{"compound": "hydroxylated monoclinic HfO2(-111) surface (2.3 terminal OH/nm², 2.3 bridging OH/nm²)", "system": "O atom (in C5H13O2Si; bonded to C and Si, and to Hf of the surface; one of 2 alike) of the adsorbed product of the step O-H* + Si(nPr)(OMe)3 → O-Si(nPr)(OMe)2* + MeOH, adsorption density 0.76 nm⁻²", "method": "r2SCAN ΔSCF on r2SCAN+rVV10 geometries", "remark": "its lab check passed, but had no case like this; the product may have lower forms", "O 1s binding energy (referenced to the vacuum level of the adsorbate-free surface, calibrated to one measured line) [eV]": 537.34, "O 1s binding energy shift relative to the substrate peak [eV]": 2.13, "initial-state contribution to the substrate-referenced oxygen 1s binding-energy shift [eV]": 1.12, "final-state (screening) contribution to the O 1s binding energy shift from the substrate line [eV]": 1.01}
{"compound": "hydroxylated α-cristobalite SiO2(101) (single silanols, 4.9 OH/nm²)", "system": "O atom (in a molecule with no bond to the surface; bonded to S) of intact adsorbed MeSO3H, adsorption density 0.61 nm⁻²", "method": "HSE06 ΔSCF on r2SCAN+rVV10 geometries", "remark": "its lab check passed, but had no case like this", "O 1s binding energy (referenced to the vacuum level of the adsorbate-free surface, calibrated to one measured line) [eV]": 537.81, "O 1s binding energy shift relative to the substrate peak [eV]": -0.14}
{"compound": "a-Al2O3 (7.2 OH/nm²)", "system": "surface O atom (bonded to H and Al, and to Ta of the adsorbate; 0.6 Å below the adsorbate-free surface's top heavy atom) beside reacted Ta(NMe2)5 (turned into C10H31N5Ta (with H from the slab, on O)), adsorption density 0.45 nm⁻²", "method": "r2SCAN ΔSCF on r2SCAN+rVV10 geometries", "remark": "its lab check passed, but had no case like this; one small patch, and a learned potential made the glass; the surface is metastable, as it has a lower form; other products may be lower", "O 1s binding energy (referenced to the vacuum level of the adsorbate-free surface, calibrated to one measured line) [eV]": 536.82, "O 1s binding energy shift relative to the substrate peak [eV]": 0.78, "initial-state contribution to the substrate-referenced oxygen 1s binding-energy shift [eV]": 0.62, "final-state (screening) contribution to the O 1s binding energy shift from the substrate line [eV]": 0.16}